Compound  Space group  System  Method  Remark  ρλ along the a axis at constant λ [×10⁻¹⁶ Ω m²]  ρ₀λ product along b (constant mean free path approximation) [×10⁻¹⁶ Ω m²]  c-axis ρ₀λ figure of merit in the constant-mean-free-path approximation [×10⁻¹⁶ Ω m²]  Direction-averaged ρ₀λ product (constant mean free path approximation) [×10⁻¹⁶ Ω m²]
HfAu3  Pmmn  with the a axis shorter than b  DFT-HSE06  not checked against measurements  16.8  9.67  23.5  14.6